We ran HSE06//r²SCAN+rVV10 on the reaction HCl(g) → HCl(surface, split or whole) on 4H-SiC(11-20), originally bare, with an adsorbed HCl density of 14.9 nm⁻² (1.07 nm² supercell) (remark: r2SCAN+rVV10 missed its lab check on metals; a rebuilt layer, which a real surface needn't reach) and found that its mean ΔE<sub>rxn</sub> from zero up to this coverage is -1.76 eV and its mean reaction energy between 11.2 nm⁻² and this coverage is -0.28 eV.